Computed values

ordered Si<sub>0.5</sub>Ge<sub>0.5</sub> [P3m1, No. 156] / PBE / theoretical electronic band gap 0.15 eV [observed: Si0.5Ge0.5 (alloy, amorphous): optical gap = 1.43 eV (film, hydrogenated a-Si,Ge:H, about 50 at.% Ge, magnetron sputtered, Tauc plot)]
ordered CdAl<sub>0.5</sub>In<sub>1.5</sub>O<sub>4</sub> [R-3m, No. 166], +3.6% biaxial strain in the (0001) plane / PET-MAD-S 1.6 (machine-learned potential) / average volume per atom 13.5 A^3/atom